Calculated properties

Task: estimate the DFT-PBEsol result for PtGeSb (P21/c).
Answer: theoretical band gap 0.0 eV